First-principles data

| formula | system | theory | remark | nuclear quadrupole interaction constant C_Q(¹¹⁵In) [MHz] |
|---|---|---|---|---|
| reduced-density amorphous InGaZnO4 (ρ = 5.24 g cm⁻³) | In atom (bonded to 5 O at 2.03 to 2.28 Å), sample 6, generated by quenching, no defect introduced | LAK on r2SCAN geometries | such values missed their lab check, which had only other elements; a learned potential made the glass | -385 |